Calculated properties

TASK on r2SCAN geometries gives diamond-cubic Si (Fd-3m) with 3.12% of its atoms replaced by V (1.5×10²¹ cm⁻³) (periodic array of neutral dopants, at the undoped r2SCAN lattice, no spin-orbit coupling) (remark: not checked against measurements; its carriers are neither clearly free nor bound) a magnetic moment per dopant of 3 μB, a magnetic moment on V of 2.52 μB and a magnetic moment on V's neighbors of -0.11 μB.